{"compound": "La₅NSe₄ (310) surface", "space_group": "I4/m, tetragonal", "method": "r²SCAN", "E_surf [J/m^2]": 0.54}
{"compound": "TlO(OH)", "space_group": "P2₁/c, monoclinic", "system": "(100)-oriented surface", "method": "r2SCAN+rVV10", "E_surf [J/m^2]": 0.73}
{"compound": "Y2WN4", "space_group": "Pnma", "system": "(001) surface", "method": "r²SCAN", "E_surf [J/m^2]": 1.47}
{"compound": "V₃Ni₁₀Si (11-2) surface", "space_group": "C2/m, monoclinic", "method": "r²SCAN", "E_surf [J/m^2]": 2.20}
{"compound": "SrNi3In2", "space_group": "P6/mmm", "system": "(11-20) surface, no spin", "method": "r²SCAN", "E_surf [J/m^2]": 1.14}
{"compound": "NbMnCo₂ (102) surface", "space_group": "P4/mmm, tetragonal", "method": "r²SCAN", "E_surf [J/m^2]": 2.45}
{"compound": "La₈GaAl₇O₂₄ (211) surface", "space_group": "Pm-3m, cubic", "method": "r²SCAN", "E_surf [J/m^2]": 1.94}
{"compound": "Mg29Ga2Te32", "space_group": "P-42m", "system": "(101) surface", "method": "r2SCAN+rVV10", "remark": "may be polar", "E_surf [J/m^2]": 0.57}
{"compound": "Mg4Be6O(PO4)6", "space_group": "P23", "system": "(111) surface", "method": "r²SCAN", "E_surf [J/m^2]": 0.88}
{"compound": "Ag₂AlBSe₄ (102) surface", "space_group": "I-4, tetragonal", "method": "r²SCAN", "E_surf [J/m^2]": 0.37}
{"compound": "GaSCl (11-20) surface", "space_group": "P3c1, trigonal", "method": "r2SCAN+D4", "remark": "perhaps lowered by a distortion", "E_surf [J/m^2]": 0.57}
{"compound": "Li₂W₂O₇ (001) surface", "space_group": "P-1, triclinic", "method": "r²SCAN", "E_surf [J/m^2]": 0.36}